Calculated properties

Compound, Case, Method, Remark, Activation barrier (from the adsorbed state) [eV], Transition-state energy (relative to the separated reactants) [eV]
bare alpha-quartz SiO2 (0001) with bridging-oxygen (siloxane) termination, "reaction N2H4 → NHNH2* + H* (dissociative adsorption), 1.44 nm² supercell", HSE06-D3(BJ)//r2SCAN+rVV10 with a CCSD(T) cluster correction, r2SCAN+rVV10 missed its lab check on barriers; another bond may react more easily; may be largely strain; the saddle covers only part of the step; the saddle may be that of another motion, 2.66, 2.33